Calculated properties

* free-standing (112) slab of tetragonal (P42/nmc) Hf0.5Zr0.5O2 with 8 cation layers, indices based on a 3.6 × 3.6 × 5.2 Å unit cell, alternating Hf/Zr layers, 3 NH substituted for O per 37 Å² on each side: one-shot HSE06 on r²SCAN+rVV10 orbitals and geometries (remark: this method missed its lab check; sensitive to the arrangement of H; the k-mesh can miss a band edge) ionisation energy (from the bulk band edge, mean of both faces) 6.28 eV
* free-standing (001) slab of tetragonal (P42/nmc) HfO2 with 6 cation layers, top and bottom surfaces each with 2 additional O bonded as peroxide per 25 Å² in-plane cell, indices in the 3.6 × 3.6 × 5.2 Å basis: HSE06 on r²SCAN+rVV10 geometries (remark: this method missed its lab check; it may have no barrier to the lower form; only metastable; the k-mesh can miss a band edge) ionisation energy (from the bulk band edge, face with the higher vacuum level) 10.25 eV, ionisation energy (from the bulk band edge, face with the lower vacuum level) 8.61 eV
* a free-standing (011) film of 8 cation layers cut from monoclinic (P21/c) ZrO2, with 1 HF taken up on each face per 38 Å² cell: one-shot HSE06 on r²SCAN+rVV10 orbitals and geometries (remark: not checked against measurements; sensitive to the arrangement of H; the k-mesh can miss a band edge) ionisation energy (mean of both faces) 8.34 eV, electron affinity (mean of both faces) 2.88 eV, calculated band gap (counting any surface states) 5.47 eV